First-principles data

* ZnGaSbTe (R3m): r2SCAN+rVV10 (remark: no self-trapped carrier was found) STH binding energy 0.00 eV
* brannerite-type zinc metavanadate (C2/m): r2SCAN+rVV10 (remark: no self-trapped carrier was found) STH binding energy 0.00 eV
* HgGa4Sb4Te (R3m): r2SCAN meta-GGA (remark: no self-trapped carrier was found) STH binding energy 0.00 eV
* Ca4Sb2Te (I-42d): r2SCAN+rVV10 (remark: no self-trapped carrier was found) STH binding energy 0.00 eV
* MgCdSi2As4 (I-4): r2SCAN meta-GGA (remark: no self-trapped carrier was found) STH binding energy 0.00 eV
* magnesium cadmium sulfide Mg5CdS6 (C2/m): r2SCAN+rVV10 (remark: no self-trapped carrier was found) STH binding energy 0.00 eV
* barium copper oxide BaCu2O2 (I41/amd): r2SCAN meta-GGA (remark: no self-trapped carrier was found) STH binding energy 0.00 eV
* AgCd2AlTe4 (I-4): r2SCAN+rVV10 (remark: no self-trapped carrier was found) STH binding energy 0.00 eV
* cesium telluride Cs2Te2 (Pbam): r2SCAN+rVV10 (remark: no self-trapped carrier was found) STH binding energy 0.00 eV
* Ag2Al2Te3S (C2): r2SCAN+rVV10 (remark: no self-trapped carrier was found) STH binding energy 0.00 eV
* CO (Pnma): r2SCAN+rVV10 (remark: no self-trapped carrier was found) STH binding energy 0.00 eV
* K6OI4 (R-3c): r2SCAN meta-GGA STH binding energy 0.642 eV, hole polaron level above the VBM 1.39 eV